| Formula | Space group | System | Method | Atomic volume [Å³/atom] |
|---|---|---|---|---|
| Hf2Zr2S7Se | P3m1 | uniaxially strained by +1% along [0001] | MACE-MPA-0+D3(BJ) (machine-learned potential) | 22.4 |
| Ag2NiSn | P3m1 | - | DFT-PBEsol | 16.9 |